Within r2SCAN+rVV10, a Ge dangling bond (backed by three O) near the interface of GeO2 on Ge(001) (3.7 Å into the amorphous GeO2 from interface 2, total charge 0, reaction: Ge• + HCl → Ge-Cl + H) (remark: one path at one site in one model; the released atom ends up bonded, not free; an end point may not be fully relaxed; more than one step, with one saddle converged; not checked against measurements) is found to have an ETS relative to neutral DB + HCl(g) of 0.81 eV.
a Si dangling bond (backed by three O) near the interface of SiO2 on Si0.75Ge0.25(001) strained to Si (3.6 Å into the amorphous SiO2 from interface 2, total charge 0, reaction: Si• + HCl → Si-Cl + H) was studied in r²SCAN (remark: one path at one site in one model; the released atom ends up bonded, not free; an end point may not be fully relaxed; more than one step, with one saddle converged; not checked against measurements), where its ETS relative to neutral DB + HCl(g) equals 0.13 eV.
Within r2SCAN+rVV10, a Ga dangling bond back-bonded to three N atoms near the interface of SiO₂ on the polar faces of Al₀.₂₅Ga₀.₇₅N (0.6 Å into the Al0.25Ga0.75N from interface 1, the metal face, (0001), of Al0.25Ga0.75N against SiO2, total charge 0, reaction: Ga• + HCl → Ga-Cl + H) (remark: one path at one site in one model; the released atom ends up bonded, not free; an end point may not be fully relaxed; may include a change elsewhere in the stack; more than one step, with one saddle converged; not checked against measurements) is found to have an ETS relative to neutral DB + HCl(g) of 0.37 eV.
Within LC-ωPBE, a threefold-coordinated Si with two O and one Si neighbours and an unpaired dangling bond, near the SiO₂/Si(001) interface (model 2) (0.9 Å into the amorphous SiO2 from interface 1, total charge 0, reaction: Si• + HCl → Si-Cl + H) (remark: one path at one site in one model; a route with other bond changes is lower; not checked against measurements) is found to have an ETS relative to neutral DB + HCl(g) of 0.96 eV.